Task: estimate the PBEsol ΔSCF on r2SCAN+rVV10 geometries result for a surface Ir atom (bonded to 9 Ir, and to Mg of the adsorbate; level with the adsorbate-free surface's top heavy atom; one of 3 alike) beside reacted MgCp2 (split into C5H5Mg (on Ir) and C5H5 (on Ir)) on adsorbate-free Ir(111) (coverage = 0.98/nm2) (remark: its lab check passed, but had no case like this; other products may be lower).
Answer: Ir 4f7/2 core-level binding energy relative to E_F (calibrated against one experimental peak) 60.32 eV and Ir 4f7/2 BE shift from the substrate signal -0.49 eV